DFT results

BaSrPb2Br8 in Pmmm was studied in r²SCAN shifted to the HSE06 gap with spin–orbit coupling, where its static refractive index n(0) equals 2.08, its clamped-ion dielectric permittivity ε(∞) equals 4.33, its n(589 nm) equals 2.19, its zero-frequency electronic birefringence Δn(0) equals 0.008, its birefringence Δn at 589 nm equals 0.013 and its constringence equals 13.

Li2MnO2 in P-3m1 was studied in r²SCAN+U shifted to the HSE06 gap, where its static refractive index n(0) equals 1.82, its clamped-ion dielectric permittivity ε(∞) equals 3.32, its n(589 nm) equals 1.85, its zero-frequency electronic birefringence Δn(0) equals 0.010, its birefringence Δn at 589 nm equals 0.012 and its constringence equals 38.

CuSrCsF6 in Imma was studied in r²SCAN shifted to the HSE06 gap, where its static refractive index n(0) equals 1.57, its clamped-ion dielectric permittivity ε(∞) equals 2.48, its n(589 nm) equals 1.61, its zero-frequency electronic birefringence Δn(0) equals 0.045, its birefringence Δn at 589 nm equals 0.063 and its constringence equals 20.

Within r²SCAN+U shifted to the HSE06 gap, Ce2O2BrCl in P4mm is found to have a static refractive index n(0) of 1.96, a clamped-ion dielectric permittivity ε(∞) of 3.84, a n(589 nm) of 1.99, a zero-frequency electronic birefringence Δn(0) of 0.044, a birefringence Δn at 589 nm of 0.046 and a constringence of 43.

AlAm2TaO6 in I4/m was studied in r²SCAN shifted to the HSE06 gap, where its static refractive index n(0) equals 2.86, its clamped-ion dielectric permittivity ε(∞) equals 8.16, its n(589 nm) equals 3.09, its zero-frequency electronic birefringence Δn(0) equals 0.078, its birefringence Δn at 589 nm equals 0.209 and its absorption threshold for vertical transitions at α = 1 μm⁻¹ equals 1.31 eV.

Within r²SCAN+rVV10 shifted to the HSE06 gap, BaCsSb in P4/nmm is found to have a static refractive index n(0) of 2.53, a clamped-ion dielectric permittivity ε(∞) of 6.41, a n(589 nm) of 3.25, a zero-frequency electronic birefringence Δn(0) of 0.026, a birefringence Δn at 589 nm of 0.093 and an absorption threshold for vertical transitions at α = 1 μm⁻¹ of 1.93 eV.

In2CuPS2 in I-4m2 was studied in r²SCAN shifted to the HSE06 gap, where its static refractive index n(0) equals 2.86, its clamped-ion dielectric permittivity ε(∞) equals 8.16, its n(589 nm) equals 3.00, its zero-frequency electronic birefringence Δn(0) equals 0.110, its birefringence Δn at 589 nm equals 0.047 and its absorption threshold for vertical transitions at α = 1 μm⁻¹ equals 1.01 eV.

Within r²SCAN shifted to the HSE06 gap, strontium tantalum oxynitride in Ama2 is found to have a static refractive index n(0) of 2.44, a clamped-ion dielectric permittivity ε(∞) of 5.96, a n(589 nm) of 2.66, a zero-frequency electronic birefringence Δn(0) of 0.328, a birefringence Δn at 589 nm of 0.571 and an absorption threshold for vertical transitions at α = 1 μm⁻¹ of 2.30 eV.

Sr4CaTe5 in I4/mmm was studied in r²SCAN+rVV10 shifted to the HSE06 gap, where its static refractive index n(0) equals 2.35, its clamped-ion dielectric permittivity ε(∞) equals 5.52, its n(589 nm) equals 2.52, its zero-frequency electronic birefringence Δn(0) equals 0.001, its birefringence Δn at 589 nm equals 0.002 and its absorption threshold for vertical transitions at α = 1 μm⁻¹ equals 3.19 eV.

AlGaSr2Se5 in Cmc21 was studied in r²SCAN+rVV10 shifted to the HSE06 gap, where its static refractive index n(0) equals 2.49, its clamped-ion dielectric permittivity ε(∞) equals 6.21, its n(589 nm) equals 2.67, its zero-frequency electronic birefringence Δn(0) equals 0.110, its birefringence Δn at 589 nm equals 0.170 and its absorption threshold for vertical transitions at α = 1 μm⁻¹ equals 2.56 eV.

Within r²SCAN shifted to the HSE06 gap, BaSrCu2O4 in Amm2 is found to have a static refractive index n(0) of 2.20, a clamped-ion dielectric permittivity ε(∞) of 4.83, a n(589 nm) of 2.37, a zero-frequency electronic birefringence Δn(0) of 0.832, a birefringence Δn at 589 nm of 1.156 and an absorption threshold for vertical transitions at α = 1 μm⁻¹ of 3.25 eV.

Within r²SCAN shifted to the HSE06 gap, TiO2 in Pnma is found to have a static refractive index n(0) of 1.92, a clamped-ion dielectric permittivity ε(∞) of 3.69, a n(589 nm) of 1.98, a zero-frequency electronic birefringence Δn(0) of 0.043, a birefringence Δn at 589 nm of 0.047 and a constringence of 23. When TiO2 (phase not stated) is measured, the refractive index is 2.9 (at 488 nm, 298 K). When TiO2 (rutile, P42/mnm) is measured, the electronic permittivity is 7.3 (square of refractive index) and the size of the birefringence is 0.287 (at 589 nm).

Cu2YSr2TlO7 in Pmm2 was studied in r²SCAN shifted to the HSE06 gap, where its static refractive index n(0) equals 2.33, its clamped-ion dielectric permittivity ε(∞) equals 5.41, its n(589 nm) equals 2.53, its zero-frequency electronic birefringence Δn(0) equals 0.100, its birefringence Δn at 589 nm equals 0.218 and its absorption threshold for vertical transitions at α = 1 μm⁻¹ equals 3.02 eV.

CuLi2H3 in C2/c was studied in r²SCAN shifted to the HSE06 gap, where its static refractive index n(0) equals 2.20, its clamped-ion dielectric permittivity ε(∞) equals 4.82, its n(589 nm) equals 2.34, its zero-frequency electronic birefringence Δn(0) equals 0.189, its birefringence Δn at 589 nm equals 0.281 and its constringence equals 10.

Na2In2SiS6 in Cc was studied in r²SCAN shifted to the HSE06 gap, where its static refractive index n(0) equals 2.09, its clamped-ion dielectric permittivity ε(∞) equals 4.37, its n(589 nm) equals 2.17, its zero-frequency electronic birefringence Δn(0) equals 0.051, its birefringence Δn at 589 nm equals 0.063 and its constringence equals 18.

Within r²SCAN shifted to the HSE06 gap, Rb3HoB2O6 in P-3m1 is found to have a static refractive index n(0) of 1.65, a clamped-ion dielectric permittivity ε(∞) of 2.71, a n(589 nm) of 1.66, a zero-frequency electronic birefringence Δn(0) of 0.042, a birefringence Δn at 589 nm of 0.044 and a constringence of 58.

Within r²SCAN+U shifted to the HSE06 gap, CeLiF4 in I41/a is found to have a static refractive index n(0) of 1.48, a clamped-ion dielectric permittivity ε(∞) of 2.21, a n(589 nm) of 1.49, a zero-frequency electronic birefringence Δn(0) of 0.022, a birefringence Δn at 589 nm of 0.024 and a constringence of 99.

UPb2SrS6 in R3 was studied in r²SCAN+rVV10 shifted to the HSE06 gap, where its static refractive index n(0) equals 2.68, its clamped-ion dielectric permittivity ε(∞) equals 7.16, its n(589 nm) equals 3.11, its zero-frequency electronic birefringence Δn(0) equals 0.106, its birefringence Δn at 589 nm equals 0.100 and its absorption threshold for vertical transitions at α = 1 μm⁻¹ equals 2.14 eV.

Within r²SCAN shifted to the HSE06 gap, V2BiEuO8 in I-4m2 is found to have a static refractive index n(0) of 2.07, a clamped-ion dielectric permittivity ε(∞) of 4.30, a n(589 nm) of 2.14, a zero-frequency electronic birefringence Δn(0) of 0.221, a birefringence Δn at 589 nm of 0.273 and a constringence of 15.

Within r²SCAN+rVV10 shifted to the HSE06 gap, Ga2ThBr6 in Pnnm is found to have a static refractive index n(0) of 2.03, a clamped-ion dielectric permittivity ε(∞) of 4.11, a n(589 nm) of 2.11, a zero-frequency electronic birefringence Δn(0) of 0.101, a birefringence Δn at 589 nm of 0.116 and a constringence of 17.

RhBe2RbF8 in R-3m was studied in r²SCAN shifted to the HSE06 gap, where its static refractive index n(0) equals 1.44, its clamped-ion dielectric permittivity ε(∞) equals 2.07, its n(589 nm) equals 1.45, its zero-frequency electronic birefringence Δn(0) equals 0.021, its birefringence Δn at 589 nm equals 0.022 and its constringence equals 54.

Within r²SCAN shifted to the HSE06 gap, Sb2(SO4)3 in P21/c is found to have a static refractive index n(0) of 1.82, a clamped-ion dielectric permittivity ε(∞) of 3.32, a n(589 nm) of 1.85, a zero-frequency electronic birefringence Δn(0) of 0.011, a birefringence Δn at 589 nm of 0.013 and a constringence of 37.

Cu3VO4 in I-42m was studied in r²SCAN shifted to the HSE06 gap, where its static refractive index n(0) equals 2.74, its clamped-ion dielectric permittivity ε(∞) equals 7.52, its n(589 nm) equals 3.21, its zero-frequency electronic birefringence Δn(0) equals 0.040, its birefringence Δn at 589 nm equals 0.084 and its absorption threshold for vertical transitions at α = 1 μm⁻¹ equals 2.44 eV.

Within r²SCAN+rVV10 shifted to the HSE06 gap, C15H11NO2S in P-1 is found to have a static refractive index n(0) of 1.84, a clamped-ion dielectric permittivity ε(∞) of 3.37, a n(589 nm) of 1.89, a zero-frequency electronic birefringence Δn(0) of 0.232, a birefringence Δn at 589 nm of 0.257 and a constringence of 19.

Within r²SCAN+rVV10 shifted to the HSE06 gap, PbTl2Cl2F2 in I4/mmm is found to have a static refractive index n(0) of 2.02, a clamped-ion dielectric permittivity ε(∞) of 4.09, a n(589 nm) of 2.10, a zero-frequency electronic birefringence Δn(0) of 0.153, a birefringence Δn at 589 nm of 0.180 and a constringence of 18.

Within r²SCAN+U shifted to the HSE06 gap, Y2NiB4O10 in P21/c is found to have a static refractive index n(0) of 1.82, a clamped-ion dielectric permittivity ε(∞) of 3.31, a n(589 nm) of 1.84, a zero-frequency electronic birefringence Δn(0) of 0.035, a birefringence Δn at 589 nm of 0.037 and a constringence of 68.

Bi2AgS3F in P21/m was studied in r²SCAN shifted to the HSE06 gap with spin–orbit coupling, where its static refractive index n(0) equals 3.31, its clamped-ion dielectric permittivity ε(∞) equals 10.9, its n(589 nm) equals 4.32, its zero-frequency electronic birefringence Δn(0) equals 0.573, its birefringence Δn at 589 nm equals 1.404 and its absorption threshold for vertical transitions at α = 1 μm⁻¹ equals 1.68 eV.

Within r²SCAN shifted to the HSE06 gap, Pu2YNa3S6 in C2/m is found to have a static refractive index n(0) of 2.20, a clamped-ion dielectric permittivity ε(∞) of 4.85, a n(589 nm) of 2.32, a zero-frequency electronic birefringence Δn(0) of 0.217, a birefringence Δn at 589 nm of 0.308 and an absorption threshold for vertical transitions at α = 1 μm⁻¹ of 2.66 eV.

C12H14N2O5 in P-1 was studied in r²SCAN+rVV10 shifted to the HSE06 gap, where its static refractive index n(0) equals 1.72, its clamped-ion dielectric permittivity ε(∞) equals 2.97, its n(589 nm) equals 1.77, its zero-frequency electronic birefringence Δn(0) equals 0.345, its birefringence Δn at 589 nm equals 0.402 and its constringence equals 21.

Within r²SCAN shifted to the HSE06 gap, PuCr2Li3S6 in C2/m is found to have a static refractive index n(0) of 2.65, a clamped-ion dielectric permittivity ε(∞) of 7.03, a n(589 nm) of 2.89, a zero-frequency electronic birefringence Δn(0) of 0.327, a birefringence Δn at 589 nm of 0.560 and an absorption threshold for vertical transitions at α = 1 μm⁻¹ of 1.89 eV.

barium sodium niobate in P4bm was studied in r²SCAN shifted to the HSE06 gap, where its static refractive index n(0) equals 2.15, its clamped-ion dielectric permittivity ε(∞) equals 4.63, its n(589 nm) equals 2.22, its zero-frequency electronic birefringence Δn(0) equals 0.031, its birefringence Δn at 589 nm equals 0.045 and its constringence equals 23. When NaBa2Nb5O15 (Cmm2) is measured, the refractive index is 2.31 (single crystal, at 589 nm, single reading) and the size of the birefringence is 0.1 (approximate, negative biaxial).

Within r²SCAN shifted to the HSE06 gap, KPdAlF6 in P312 is found to have a static refractive index n(0) of 1.44, a clamped-ion dielectric permittivity ε(∞) of 2.08, a n(589 nm) of 1.45, a zero-frequency electronic birefringence Δn(0) of 0.046, a birefringence Δn at 589 nm of 0.052 and a constringence of 52.